{"formula": "the reaction cyclo[CH(O)CHCHCHCH]* → CHCHCHCHCHO* on Ru(0001)", "xc": "RPBE//rev-vdW-DF2", "energy barrier for the surface reaction from the adsorbed initial state [eV]": 0.77}